First-principles data

HSE06 (relaxed in HSE06) gives H_i defect in amorphous In-Ga-Zn oxide, cation ratio In:Ga:Zn = 1:3:2 (remark: a learned potential made the glass; not checked against measurements; the RPA puts such levels lower in energy; some of its traps are shallow in r2SCAN, and may ionise in a larger cell) a standard deviation over samples of the transition level (+1/-1, between each charge's most stable site) of 0.19 eV.

RPBE at r2SCAN's lattice gives the (Si_Al + H_i) complex in α-Al2O3 (charge 0, C1 symmetry, local vibrational mode: the 3rd highest of 3, a bend or wag of H across its bond to Si) (remark: the structure may be metastable in r2SCAN) a harmonic wavenumber of 1197 cm-1.

r2SCAN+rVV10 predicts that the reaction 1/2 O2(g) → O(surface) on 4H-SiC(0001), with one H on each top Si atom, after adsorbing 2.0 O per nm² (0.98 nm² cell) (remark: this method missed its lab check on metals; a rebuilt layer, which a real surface needn't reach; on the hexagonally stacked one of this polytype's two terraces) has a mean reaction energy (from zero up to this coverage) of -3.54 eV and a mean reaction energy (from 1.0 per nm² up to this coverage) of -3.63 eV.

RPBE gives Cu on Pt(110) in pseudomorphic registry (remark: the same calculation in r2SCAN+rVV10 missed its lab check on wetting) an energy per atom to add monolayer 1 from the unstrained bulk metal (negative if it wets) of -0.48 eV, an energy per atom to add monolayer 2 from the unstrained bulk metal of 0.18 eV, a change in surface energy from the first monolayer, against the bulk metal of -0.68 J/m², a binding energy per atom of the first monolayer against free atoms (positive if bound) of 3.51 eV and an energy per atom to bury the first monolayer under the substrate's top layer of 0.24 eV.

CCSD(T)//ωB97X-D3(BJ) predicts that the reaction SnF(NH2)(g) + e⁻ → SnF⁺(g) + NH2(g) + 2e⁻ (remark: not checked against measurements) has a thermochemical threshold energy at 0 K of 10.60 eV.

ωB97M-V//r2SCAN+rVV10 predicts that the reaction BCl3 → BCl2* + Cl* on dried amorphous SiO2, with strained, exposed Si and 1.4 free OH per nm² (1.45 nm² cell) (remark: r2SCAN+rVV10 missed its lab check on barriers; one patch of a glass that a learned potential made; the slab has a lower form) has an activation barrier (from the adsorbed state) of 0.36 eV and a transition-state energy (relative to the separated reactants) of -0.31 eV.

transition-state theory on rev-vdW-DF2//r2SCAN+rVV10 predicts that HfCl4 adsorbed on a full inhibitor layer of benzotriazole (bound by benzotriazole + NH2* → C6H4N3* + NH3; 3.4 per nm²), less one molecule per cell, on non-crystalline Si3N4 with 4.3 surface NH2 and 4.3 surface NH per square nanometer (1.16 nm² cell) (remark: not checked against measurements; one patch of a glass that a learned potential made; the slab has a lower form; with estimated vibrations) has a Arrhenius activation energy of molecular desorption (250 °C) of 1.07 eV, a log10 of the rate constant of molecular desorption in s⁻¹ (150 °C) of 6.0, a log10 of the rate constant of molecular desorption in s⁻¹ (250 °C) of 8.5 and a log10 of the rate constant of molecular desorption in s⁻¹ (350 °C) of 10.1.

r2SCAN predicts that V_O + H + F near the a-SiO2/a-InGaZnO4 interface (model 2) (0.5 Å into the amorphous InGaZnO4 from interface 2) (remark: one site in one model; this method missed its lab check) has a O-H bond length (charge state +2) of 0.974 Å, a harmonic O-H stretch wavenumber (charge state +2) of 3608 cm-1, an anharmonic O-H stretch wavenumber (charge state +2) of 3410 cm-1, a harmonic O-D stretch wavenumber (charge state +2) of 2627 cm-1 and an anharmonic O-D stretch wavenumber (charge state +2) of 2521 cm-1.

transition-state theory on r2SCAN+rVV10 gives the reaction Si-H* + RuO4 → Si-(RuO4·H)* on Si(100)-(2×1):H with one H per dimer atom (1.18 nm² cell, gas at 10 Pa) (remark: this method missed its lab check on sticking probabilities; a lower path may exist; a lower, reacted state exists; an electron probably moves on adsorption; with estimated vibrations) a log10 of the prefactor of the reaction from the adsorbed state in s⁻¹ (250 °C) of 11.6 and a log10 of the rate constant of the reaction from the adsorbed state in s⁻¹ (250 °C) of 9.7.

r2SCAN predicts that an O atom (bonded to 3 In and 1 Ga; 2.92 Å from the defect) at an O vacancy (charge 0; the missing O was bonded to 3 In and 1 Ga; nearest metals Ga at 1.5 Å, In at 1.8 Å, In at 2.4 Å, In at 3.3 Å and Ga at 3.3 Å) in In-Ga-O in the amorphous phase (In:Ga at. ratio 3:1) (remark: such values missed their lab check; a learned potential made the glass) has a quadrupole coupling C_Q of ¹⁷O of 3.25 MHz and a field-gradient asymmetry η of 0.07.

r2SCAN+rVV10//rev-vdW-DF2 gives H2 adsorbed on Ru(0001) precovered with 2.9 tmm per nm² (1.02 nm² cell, tmm: trimethylenemethane) (remark: a rough estimate, and no saddle) an energy to press the molecule through the layer, relative to the gas of 0.14 eV.

HISS predicts that oxygen-vacancy–nitrogen complex near the interface of an amorphous Al2O3 film on amorphous InGaZnO4 (5.1 Å into the amorphous Al2O3 from interface 1) (remark: one site in one model; a nearby site is lower; a lower state of another sort isn't counted; a lower structure may be missing; not checked against measurements) has a binding energy (positive if bound) relative to a free N atom (Fermi level at the VBM of amorphous InGaZnO4) of 0.08 eV, a binding energy (positive if bound) relative to a free N atom (Fermi level at mid-gap of amorphous InGaZnO4) of 1.86 eV and a binding energy (positive if bound) relative to a free N atom (Fermi level at the CBM of amorphous InGaZnO4) of 5.82 eV.

LAK on r2SCAN geometries gives an O atom (bonded to 1 Ga and 2 Zn; to 2 Ga and 1 Zn without the defect; 3.50 Å from the defect) at an O vacancy holding one H (charge +1; as H on metal; the missing O was bonded to 2 In, 1 Ga and 1 Zn; nearest metals Ga at 1.8 Å, In at 2.2 Å, In at 2.6 Å, Zn at 3.6 Å and Zn at 3.7 Å) in low-density amorphous InGaZnO4 (5.53 g/cm³) (remark: such values missed their lab check; a learned potential made the glass; includes a lasting rearrangement of the glass) a quadrupole coupling C_Q of ¹⁷O of 3.86 MHz.

optB88-vdW//rev-vdW-DF2 predicts that the reaction CHNC(CH3)NC* → CNC(CH3)NC* + H* on Co(0001) (remark: the same calculation in rev-vdW-DF2 missed its lab check) has an activation barrier from the adsorbed reactant of 0.27 eV.

r2SCAN+rVV10 gives single-layer MoS2 with 11.5 adsorbed F atoms per nm² (1.40 nm² cell) (remark: a rebuilt layer, which a real surface needn't reach; from a provisional projection; its electronic state is in doubt) a mean ICOHP of the intact back bonds to S before the modification (surface Mo bonded to 2 F of the added atoms) of -3.46 eV and a mean ICOHP of the intact back bonds to S after the modification (surface Mo bonded to 2 F of the added atoms) of -3.99 eV.

r2SCAN+rVV10 predicts that P on In's site in zinc-blende InSb in F-43m (remark: a lower state may be missing) has a unpaired electrons (charge +2) of 0.0, a unpaired electrons (charge +1) of 1 and a local moment on the P atom (charge +1, in its PAW sphere) of 0.09 μB.